Calculated properties

compound  symmetry  case  method  remark  result
ScGaS2  P63/mmc  -  r2SCAN  has imaginary modes  maximum imaginary frequency in the phonon spectrum (given as negative) -57 cm⁻¹; upper limit of the phonon spectrum 368 cm⁻¹; highest Γ-point LO phonon wavenumber 368 cm⁻¹
FeSb2F8  P-1  -  r2SCAN+U+rVV10  -  average second-order on-site IFC of Fe atoms 177 N/m; average second-order on-site IFC of Sb atoms 300 N/m; average second-order on-site IFC of F atoms 104 N/m
InGa7As8  F-43m  -  r2SCAN  -  band gap energy E_g at T = 300 K (r2SCAN) 0.56 eV
HoPdSn  Pnma  -  r2SCAN  -  superconducting transition temperature for μ* = 0.10 without 4f moments 0.76 K; superconducting transition temperature for μ* = 0.16 without 4f moments 0.17 K
CaPtF6  R-3  holes  r2SCAN with spin–orbit coupling  The holes are so heavy that they may hop rather than move in bands, which the calculation assumes  thermopower at 300 K for a doping level of 1e+18 cm⁻³ 826 μV/K; thermopower at 300 K for a doping level of 1e+19 cm⁻³ 628 μV/K; thermopower at 300 K for a doping level of 1e+20 cm⁻³ 430 μV/K; thermopower at 300 K for a doping level of 1e+21 cm⁻³ 232 μV/K
N3Ti4Zn  P63/mmc  -  r2SCAN  -  phonon cutoff energy 76 meV
AsBa2Ca2OSb  I4mm  -  r2SCAN+rVV10 and r2SCAN  -  effective e_33 along the optimum direction 0.33 C/m²; longitudinal d_max 5.2 pC/N; maximum shear piezoelectric charge constant 5.7 pC/N; hydrostatic charge coefficient d_h (absolute value) 0.7 pC/N; largest longitudinal piezoelectric voltage constant 29.9 mV m/N; maximum piezoelectric coupling k² for the thickness mode 0.8 %
BaZn2  C2/c  -  r2SCAN  -  pressure derivative of the highest mode frequency 8.9 cm-1/GPa; mode gamma of the highest-energy phonon 2.00; minimum mode Grüneisen parameter γ_min (ω ≥ 50 cm-1) 0.5; bulk modulus B 31 GPa
Rb3Nb(O2)4  I-42m  electrons  r2SCAN with spin–orbit coupling  -  (S²σ/τ)_max at T = 300 K 5.0 ×10¹⁰ W/(m K² s); (S²σ/τ)_max at T = 600 K 6.7 ×10¹⁰ W/(m K² s); (S²σ/τ)_max at T = 900 K 5.8 ×10¹⁰ W/(m K² s)
Mg17Al12  I-43m  -  r2SCAN  -  superconducting Tc (mu* = 0.10) 0.00 K; superconducting Tc (mu* = 0.16) 0.00 K
AsIn3Se2Te  Cm  -  r2SCAN and r2SCAN+rVV10  signs depend on the cell's orientation  Pockels tensor component r42 7.43 pm/V; Pockels tensor component r23 5.48 pm/V; Pockels tensor component r53 3.53 pm/V; Pockels tensor component r31 3.09 pm/V; Pockels tensor component r11 -2.55 pm/V; Pockels tensor component r62 2.42 pm/V
O8SnSrV2  C2/c  at 300 K  r2SCAN  -  phonon thermal conductivity (κ_ph) 1.8 W/m-K; κ_lat without phonon-isotope scattering 1.8 W/m-K; phonon thermal conductivity for a grain size of 100 nm 1.5 W/m-K; phonon thermal diffusivity 0.88 mm²/s; volumetric heat capacity at constant volume 2.06 MJ/(m³ K); specific-heat-weighted anharmonic phonon linewidth in percent of frequency 3.3